When orthorhombic Ag2 Au1 Ti1 (Fmmm) is calculated with SevenNet-l3i5 (machine-learned potential) (remark: doubtful: the cell and its end members may not have kept one structure), the mixing energy relative to TiAu3 and TiAg3 in the I4/mmm structure is -18.63 meV per atom.